{"compound": "PrMoN2", "space_group": "Pnma", "method": "Boltzmann equation in r2SCAN", "coherence fraction κ_C/(κ_P + κ_C) at 300 K from r2SCAN BTE calculations [%]": 1.63, "mean phonon Γ/ω (r2SCAN, 300 K) [%]": 0.9}
{"compound": "Ba2AsCl", "space_group": "R-3m", "method": "Boltzmann equation in r2SCAN+rVV10", "coherence fraction κ_C/(κ_P + κ_C) at 300 K from r2SCAN BTE calculations [%]": 2.90, "ratio of largest to smallest principal lattice thermal conductivity at 300 K from the phonon Boltzmann equation at the r²SCAN level": 2.02, "lowest principal lattice thermal conductivity at 300 K from the phonon Boltzmann equation with r2SCAN force constants [W/mK]": 1.26, "average relative linewidth ⟨Γ/ω⟩ at 300 K from the r2SCAN phonon Boltzmann equation [%]": 2.72, "average lattice thermal conductivity at 300 K (r2SCAN+rVV10) [W/mK]": 2.1}
{"compound": "ordered Hf0.5Zr0.5O2", "space_group": "P-4m2", "method": "Boltzmann equation in r2SCAN", "coherence fraction κ_C/(κ_P + κ_C) at 300 K from r2SCAN BTE calculations [%]": 15.78, "ratio of largest to smallest principal lattice thermal conductivity at 300 K from the phonon Boltzmann equation at the r²SCAN level": 1.31, "lowest principal lattice thermal conductivity at 300 K from the phonon Boltzmann equation with r2SCAN force constants [W/mK]": 2.99, "average relative linewidth ⟨Γ/ω⟩ at 300 K from the r2SCAN phonon Boltzmann equation [%]": 7.04, "lattice thermal conductivity (κ_xx + κ_yy + κ_zz)/3 at 300 K in r2SCAN [W/mK]": 3.61}
{"compound": "SnCu2Br6", "space_group": "R-3", "method": "Boltzmann equation in r2SCAN+rVV10", "remark": "relaxed again to a c axis 11% shorter than its try's", "coherence fraction κ_C/(κ_P + κ_C) at 300 K from r2SCAN BTE calculations [%]": 11.73, "ratio of largest to smallest principal lattice thermal conductivity at 300 K from the phonon Boltzmann equation at the r²SCAN level": 2.40, "lowest principal lattice thermal conductivity at 300 K from the phonon Boltzmann equation with r2SCAN force constants [W/mK]": 0.46, "average relative linewidth ⟨Γ/ω⟩ at 300 K from the r2SCAN phonon Boltzmann equation [%]": 4.45, "isotropic average of the lattice thermal conductivity tensor at 300 K (Boltzmann transport, r2SCAN meta-GGA) [W/mK]": 0.89}
{"compound": "tricalcium uranate", "space_group": "R-3", "method": "Boltzmann equation in r2SCAN", "coherence fraction κ_C/(κ_P + κ_C) at 300 K from r2SCAN BTE calculations [%]": 6.80, "ratio of largest to smallest principal lattice thermal conductivity at 300 K from the phonon Boltzmann equation at the r²SCAN level": 1.05, "lattice thermal conductivity along the least conductive direction at 300 K (r2SCAN) [W/mK]": 6.03, "average relative linewidth ⟨Γ/ω⟩ at 300 K from the r2SCAN phonon Boltzmann equation [%]": 1.62, "isotropic average of the lattice thermal conductivity tensor at 300 K (Boltzmann transport, r2SCAN meta-GGA) [W/mK]": 6.22}
{"compound": "SrZrB2O6", "space_group": "R-3", "method": "Boltzmann equation in r2SCAN", "coherence fraction κ_C/(κ_P + κ_C) at 300 K from r2SCAN BTE calculations [%]": 6.29, "ratio of largest to smallest principal lattice thermal conductivity at 300 K from the phonon Boltzmann equation at the r²SCAN level": 1.49, "lattice thermal conductivity along the least conductive direction at 300 K (r2SCAN) [W/mK]": 3.50, "average relative linewidth ⟨Γ/ω⟩ at 300 K from the r2SCAN phonon Boltzmann equation [%]": 2.27, "isotropic average of the lattice thermal conductivity tensor at 300 K (Boltzmann transport, r2SCAN meta-GGA) [W/mK]": 4.66}
{"compound": "ordered Mg0.5Zn0.5Te0.5Se0.5", "space_group": "P3m1", "method": "Boltzmann equation in r2SCAN", "coherence fraction κ_C/(κ_P + κ_C) at 300 K from r2SCAN BTE calculations [%]": 0.27, "ratio of largest to smallest principal lattice thermal conductivity at 300 K from the phonon Boltzmann equation at the r²SCAN level": 1.40, "lowest principal lattice thermal conductivity at 300 K from the phonon Boltzmann equation with r2SCAN force constants [W/mK]": 10.68, "average relative linewidth ⟨Γ/ω⟩ at 300 K from the r2SCAN phonon Boltzmann equation [%]": 0.92, "lattice thermal conductivity (κ_xx + κ_yy + κ_zz)/3 at 300 K in r2SCAN [W/mK]": 13.5}
{"compound": "Ga2GeTe", "space_group": "I-42d", "method": "Boltzmann equation in r2SCAN", "coherence fraction κ_C/(κ_P + κ_C) at 300 K from r2SCAN BTE calculations [%]": 1.52, "ratio of largest to smallest principal lattice thermal conductivity at 300 K from the phonon Boltzmann equation at the r²SCAN level": 1.10, "lowest principal lattice thermal conductivity at 300 K from the phonon Boltzmann equation with r2SCAN force constants [W/mK]": 9.20, "average relative linewidth ⟨Γ/ω⟩ at 300 K from the r2SCAN phonon Boltzmann equation [%]": 0.93, "isotropic average of the lattice thermal conductivity tensor at 300 K (Boltzmann transport, r2SCAN meta-GGA) [W/mK]": 9.80}
{"compound": "SnCdAg2Te4", "space_group": "I-42m", "method": "Boltzmann equation in r2SCAN+rVV10", "coherence fraction κ_C/(κ_P + κ_C) at 300 K from r2SCAN BTE calculations [%]": 10.00, "ratio of largest to smallest principal lattice thermal conductivity at 300 K from the phonon Boltzmann equation at the r²SCAN level": 1.20, "lowest principal lattice thermal conductivity at 300 K from the phonon Boltzmann equation with r2SCAN force constants [W/mK]": 0.83, "average relative linewidth ⟨Γ/ω⟩ at 300 K from the r2SCAN phonon Boltzmann equation [%]": 5.10, "isotropic average of the lattice thermal conductivity tensor at 300 K (Boltzmann transport, r2SCAN meta-GGA) [W/mK]": 0.94}
{"compound": "VCa3N3", "space_group": "Cmcm", "method": "Boltzmann equation in r2SCAN", "coherence fraction κ_C/(κ_P + κ_C) at 300 K from r2SCAN BTE calculations [%]": 5.10, "ratio of largest to smallest principal lattice thermal conductivity at 300 K from the phonon Boltzmann equation at the r²SCAN level": 1.48, "lowest principal lattice thermal conductivity at 300 K from the phonon Boltzmann equation with r2SCAN force constants [W/mK]": 6.65, "average relative linewidth ⟨Γ/ω⟩ at 300 K from the r2SCAN phonon Boltzmann equation [%]": 1.46, "lattice thermal conductivity (κ_xx + κ_yy + κ_zz)/3 at 300 K in r2SCAN [W/mK]": 8.27}
{"compound": "ZnCu2SiTe2S2", "space_group": "C2", "method": "Boltzmann equation in r2SCAN", "coherence fraction κ_C/(κ_P + κ_C) at 300 K from r2SCAN BTE calculations [%]": 1.34, "ratio of largest to smallest principal lattice thermal conductivity at 300 K from the phonon Boltzmann equation at the r²SCAN level": 1.06, "lattice thermal conductivity along the least conductive direction at 300 K (r2SCAN) [W/mK]": 5.74, "average relative linewidth ⟨Γ/ω⟩ at 300 K from the r2SCAN phonon Boltzmann equation [%]": 2.43, "isotropic average of the lattice thermal conductivity tensor at 300 K (Boltzmann transport, r2SCAN meta-GGA) [W/mK]": 5.89}
{"compound": "Hf2Ba3O7", "space_group": "I4/mmm", "method": "Boltzmann equation in r2SCAN", "coherence fraction κ_C/(κ_P + κ_C) at 300 K from r2SCAN BTE calculations [%]": 9.00, "ratio of largest to smallest principal lattice thermal conductivity at 300 K from the phonon Boltzmann equation at the r²SCAN level": 1.90, "lowest principal lattice thermal conductivity at 300 K from the phonon Boltzmann equation with r2SCAN force constants [W/mK]": 2.70, "average relative linewidth ⟨Γ/ω⟩ at 300 K from the r2SCAN phonon Boltzmann equation [%]": 2.79, "lattice thermal conductivity (κ_xx + κ_yy + κ_zz)/3 at 300 K in r2SCAN [W/mK]": 4.3}